Task: estimate the r2SCAN with HSE06 band edges result for a vacancy on the N sublattice in α-silicon nitride (Wyckoff position 2a (0, 0, 0.29)).
Answer: E_ZPL (hole capture, initial charge -1) 3.26 eV, lattice reorganization energy λ (h⁺ capture, initial q = -1) 0.92 eV, mean phonon energy Eph for capture of a hole by the -1 charge state 78 meV, HR factor S, lower limit (h⁺ capture, charge state -1) 11.7, classical barrier height Eb for nonradiative h⁺ capture at q = -1 1.50 eV and emission maximum assuming radiative hole capture by a center of charge -1 2.35 eV

Q: What does HSE06 give for a randomly mixed alloy of Ba₄NbTaO₉ [P6₃/m]?
A: The calculated band gap Eg is 5.33 eV.

Q: What does r2SCAN give for a SrCaSn₂O₆(100) slab [Pmn2₁] (outermost layer 2 O, subsurface 2 Sn, from the bulk band edges)?
A: The conduction band minimum below the vacuum level is 3.56 eV.

Task: estimate the r2SCAN result for a Sc₂Co₁₂P₇(11-20) slab [P-6] (outermost layer Sc (out of Sc₂P), subsurface CoP and, on the other side, outermost layer Co, subsurface ScP (out of Sc₂P), Co and P).
Answer: mean surface energy γ 2.24 J/m² and tensile surface stress averaged over both faces and all in-plane directions 0.0 N/m

Task: estimate the r2SCAN result for a Mn₃Ni(0001) slab [P6₃/mmc] (outermost layer Mn₃Ni, subsurface Mn₃Ni).
Answer: surface energy per unit area 1.80 J/m²

Q: What does r2SCAN+rVV10 give for the (110) surface of Ag2BeSiTe4 [I-4] (ending in half a plane of AgBe over Te)?
A: The perpendicular relaxation of the outermost silver atoms away from the slab's central plane is -0.75 Å and the perpendicular relaxation of the outermost beryllium atoms away from the slab's central plane is -2.31 Å.

Task: estimate the r2SCAN with HSE06 band edges result for the O self-interstitial in tetragonal yttrium niobate (defect formation energy minimized over growth conditions).
Answer: defect formation energy ΔHD,q (q = +2, EF = EV) 0.88 eV, defect formation energy ΔHD,q (q = +1, EF = EV) 1.71 eV, defect formation energy ΔHD,q (q = 0, EF = EV) 2.65 eV, defect formation energy ΔHD,q (q = -1, EF = EV) 5.33 eV and defect formation energy ΔHD,q (q = -2, EF = EV) 7.75 eV

Q: What does HSE06 give for the (001) surface of Ag2SnSiTe4 [Fmm2] (ending in half a plane of Ag over 2 Te, from the bulk band edges)?
A: The conduction band minimum below the vacuum level is 4.25 eV.

Q: What does r2SCAN give for copper molybdate-III?
A: The net magnetic moment μ is 0.00 μB/atom.

Task: estimate the r2SCAN result for the (001) surface of β1-NiZn [P4/mmm] (ending in Ni over Zn and, on the other side, ending in Zn over Ni).
Answer: mean surface energy γ 2.17 J/m² and tensile surface stress averaged over both faces and all in-plane directions 2.0 N/m

Task: estimate the r2SCAN result for a Sc₅SeS₅(010) slab [C2/m] (outermost layer Sc₅SeS₅, subsurface Sc₅SeS₅).
Answer: directionally averaged tensile surface stress 1.4 N/m

Q: What does r2SCAN+rVV10 give for a Ta₂PdSe₆(40-1) slab [C2/m] (outermost layer Se, subsurface Se, Ta, Se and Pd)?
A: The workfunction is 5.40 eV.

Q: What does r2SCAN+U give for a neutral vacancy on the O sublattice in chromium potassium sulfate [P-3] (Wyckoff 2d, x = 1/3, y = 2/3, z = 0.11, oxygen-rich growth)?
A: The ΔM_net is 0.0 μ_B.

Task: estimate the r2SCAN+rVV10 with HSE06 band edges result for Ga2SbAs [I-42d].
Answer: p-type doping limit above the VBM -0.88 eV and n-type doping limit (E_CBM − EF) -0.20 eV

Q: What does r2SCAN give for the (310) surface of K₃O(NO₂) [I4cm] (outermost layer O, subsurface K, O and 2 N, from the bulk band edges)?
A: The conduction band minimum below the vacuum level is 2.19 eV.

Q: What does r2SCAN give for Pt as a dilute alloying solute in B20 cobalt monosilicide (remark: it replaces Co; with a chemical potential of -0.71 eV for the replaced atom)?
A: The E_sol relative to the pure solute element is -0.21 eV.